DFT results

Q: What does r2SCAN+rVV10 give for rhombohedral Ni4CaO8 (R-3m, #166)?
A: The largest local magnetic moment (spin contribution) is 1.690 μ_B.

Q: What does PBEsol give for Ca4Mg (Cc)?
A: The N(E) within ~0.4 eV of E_F is 1.199 states/eV per atom.

Q: What does SOGGA give for Sc2Pd12BiSb (I4/mmm)?
A: The N(E) within ~0.4 eV of E_F is 0.400 states/eV per atom and the mixing energy relative to ScPd6Sb and ScPd6Bi in the P4/mmm structure is 0.541 meV per atom.

Task: estimate the r2SCAN result for a neutral vacancy on the aluminum sublattice (V_Al) in orthorhombic AlInPAs (I212121, #24) (32-atom cell, from the pure elements).
Answer: defect formation energy 5.0 eV

Q: What does optB88-vdW give for the (100) surface plane of tetragonal Sc5SiSe4 (I4/m, #87) (4.3 Å film)?
A: The N(E) within ~0.2 eV of E_F is 0.610 states/eV per atom.

Q: What does PET-OMat-S (machine-learned potential) give for Fe substituting for Zn (site 5 of 5) in CdZn5S2Se4 (P1) (1 in 10)?
A: The energy of substitution is 1.4 eV.

Task: estimate the PBEsol result for substitutional molybdenum on the iron site (Mo_Fe) (site 2 of 5) in tetragonal Ni3PdFe5Mn (P4mm, #99) (20% Mo) (remark: doubtful).
Answer: N(E) within ~0.4 eV of E_F 0.950 states/eV per atom, spin polarisation of the electronic states near the Fermi level -15.33 %, total magnetic moment per cell 9.36 μ_B and largest local magnetic moment (spin contribution) 2.712 μ_B

Task: estimate the BEEF-vdW result for substitutional nickel on the copper site (Ni_Cu) (site 1 of 2) in orthorhombic Cu3AsS4 (1 in 12) (remark: doubtful: it includes the strain energy of another functional's geometry).
Answer: energy of substitution 0.3 eV

Task: estimate the HSE06 result for tetragonal Zn2AuMg (I-4m2, #119).
Answer: calculated bandgap energy 0.0 eV

Q: What does r2SCAN+D3(BJ) give for monoclinic Mn2PbBr6 (C2/m, #12)?
A: The lattice parameter a is 16.82 angstrom, the b lattice parameter is 3.982 angstrom, the lattice parameter c is 8.150 angstrom, the crystallographic density D_x is 4.921 g/cm^3, the average nearest-neighbor distance is 2.719 angstrom and the lattice angle β of the conventional cell is 99.96 °.

Task: estimate the PET-OMat-S (machine-learned potential) result for a neutral Sn-on-Pb antisite in PbSnTe2 (R3m) (28-atom cell, from the pure elements).
Answer: defect formation energy 0.2 eV

Task: estimate the r2SCAN result for the (100) surface of LaAuZn2In (I-4m2) (4.4 Å film).
Answer: E_surf 1.0 J m⁻²